Sc2Be3C3 [P63/mmc]
functional: r²SCAN+rVV10
ΔE_f: -0.5 eV/atom

ScW3Re2B4 [P42/mmc]
functional: r²SCAN
ΔE_f: -0.4 eV/atom

monoclinic PbSn2S13 [Cm]
functional: r²SCAN+rVV10
ΔE_f: -0.2 eV/atom

tetragonal AuThN [I41/amd]
functional: r²SCAN
ΔE_f: -1.4 eV/atom

LiMo3Se3 [Pmna]
functional: r²SCAN
ΔE_f: -0.7 eV/atom

orthorhombic CaGe [Cmcm]
functional: r²SCAN
ΔE_f: -0.7 eV/atom

monoclinic VO2Br [Cm]
functional: r²SCAN+rVV10
ΔE_f: -1.9 eV/atom

tetragonal BaSrMn4N4 [P4/mmm]
functional: r²SCAN
ΔE_f: -0.7 eV/atom

Li3AgI4 [P-43m]
functional: HSEsol
ΔE_f: -1.1 eV/atom

cubic MnNi3H [Pm-3m]
functional: GGA-PBE
ΔE_f: -0.1 eV/atom

monoclinic Li2Mn3B2O7 [Cc]
functional: r²SCAN
ΔE_f: -2.2 eV/atom

orthorhombic Zn2MnPI3 [Pmm2]
functional: r²SCAN
ΔE_f: -0.6 eV/atom

triclinic PmMg12Cd2SnBi9 [P-1], non-spin-polarized
functional: r²SCAN
ΔE_f: -0.3 eV/atom

rhombohedral CsGeCl3 [R3m]
functional: r²SCAN+rVV10
ΔE_f: -1.6 eV/atom

tetragonal Li2CrN2 [P-4m2]
functional: r²SCAN
ΔE_f: -0.5 eV/atom

monoclinic Mg2C3 [C2/m]
functional: r²SCAN
ΔE_f: 0.1 eV/atom
expt.: Mg2C3 (Pnnm): formation enthalpy = 79.5 kJ/mol (298 K)